r2SCAN gives AlB2 (I41/amd) a r2SCAN London penetration depth λL in the clean limit, including any SOC correction of 30 nm, a ξ_clean (r²SCAN, incl. spin-orbit coupling correction, if any) of 1493 nm, an electron–phonon coupling constant times mean square phonon energy (r2SCAN, including any spin–orbit correction) of 1614 meV² and an electron-phonon-coupling-weighted log-average phonon energy of 51.9 meV. r2SCAN predicts that Sc5Zr3N8 (R-3m) has a r2SCAN London penetration depth λL in the clean limit, including any SOC correction of 39 nm, a ξ_clean (r²SCAN, incl. spin-orbit coupling correction, if any) of 2009 nm, an electron–phonon coupling constant times mean square phonon energy (r2SCAN, including any spin–orbit correction) of 912 meV² and an Allen-Dynes logarithmic average frequency ωln (r2SCAN, any SOC correction included) of 43.4 meV. r2SCAN gives Nb4MoGaAl2 (I4/mcm) a r2SCAN London penetration depth λL in the clean limit, including any SOC correction of 72 nm, a ξ_clean (r²SCAN, incl. spin-orbit coupling correction, if any) of 604 nm, an electron–phonon coupling constant times mean square phonon energy (r2SCAN, including any spin–orbit correction) of 170 meV² and an Allen-Dynes logarithmic average frequency ωln (r2SCAN, any SOC correction included) of 16.5 meV. r2SCAN predicts that NiBe3 (P21/m) has a r2SCAN London penetration depth λL in the clean limit, including any SOC correction of 37 nm, a ξ_clean (r²SCAN, incl. spin-orbit coupling correction, if any) of 1800 nm, an electron–phonon coupling constant times mean square phonon energy (r2SCAN, including any spin–orbit correction) of 686 meV² and an electron-phonon-coupling-weighted log-average phonon energy of 28.1 meV. r2SCAN gives Ba4O3 (R-3m) a r2SCAN London penetration depth λL in the clean limit, including any SOC correction of 98 nm, a ξ_clean (r²SCAN, incl. spin-orbit coupling correction, if any) of 3207 nm, an electron–phonon coupling constant times mean square phonon energy (r2SCAN, including any spin–orbit correction) of 129 meV² and an Allen-Dynes logarithmic average frequency ωln (r2SCAN, any SOC correction included) of 8.8 meV. r2SCAN predicts that TiNb4O5 (P4/mmm) (spin-orbit: if heavy) has a r2SCAN London penetration depth λL in the clean limit, including any SOC correction of 67 nm, a ξ_clean (r²SCAN, incl. spin-orbit coupling correction, if any) of 453 nm, a r2SCAN Fermi-surface spread of the superconducting gap Δk, including any spin-orbit correction of 106 % and an electron–phonon coupling constant times mean square phonon energy (r2SCAN, including any spin–orbit correction) of 414 meV². r2SCAN predicts that Sc2N (R-3m) has a r2SCAN London penetration depth λL in the clean limit, including any SOC correction of 66 nm, a ξ_clean (r²SCAN, incl. spin-orbit coupling correction, if any) of 761 nm, an electron–phonon coupling constant times mean square phonon energy (r2SCAN, including any spin–orbit correction) of 547 meV² and an Allen-Dynes logarithmic average frequency ωln (r2SCAN, any SOC correction included) of 32.1 meV. r2SCAN predicts that LiAl7 (P4/mmm) has a r2SCAN London penetration depth λL in the clean limit, including any SOC correction of 25 nm, a ξ_clean (r²SCAN, incl. spin-orbit coupling correction, if any) of 1672 nm, an electron–phonon coupling constant times mean square phonon energy (r2SCAN, including any spin–orbit correction) of 382 meV² and an electron-phonon-coupling-weighted log-average phonon energy of 26.7 meV. r2SCAN gives Y4Ni3Zn (Pmm2) a r2SCAN London penetration depth λL in the clean limit, including any SOC correction of 73 nm, a ξ_clean (r²SCAN, incl. spin-orbit coupling correction, if any) of 845 nm, an electron–phonon coupling constant times mean square phonon energy (r2SCAN, including any spin–orbit correction) of 90 meV² and an electron-phonon-coupling-weighted log-average phonon energy of 11.4 meV. r2SCAN gives Sc5GeS4 (I4/m) a r2SCAN London penetration depth λL in the clean limit, including any SOC correction of 49 nm, a ξ_clean (r²SCAN, incl. spin-orbit coupling correction, if any) of 1360 nm, an electron–phonon coupling constant times mean square phonon energy (r2SCAN, including any spin–orbit correction) of 248 meV² and an electron-phonon-coupling-weighted log-average phonon energy of 22.3 meV. r2SCAN predicts that B2 ScRu (Pm-3m) has a r2SCAN London penetration depth λL in the clean limit, including any SOC correction of 30 nm, a ξ_clean (r²SCAN, incl. spin-orbit coupling correction, if any) of 4838 nm, an electron–phonon coupling constant times mean square phonon energy (r2SCAN, including any spin–orbit correction) of 151 meV² and an electron-phonon-coupling-weighted log-average phonon energy of 18.1 meV.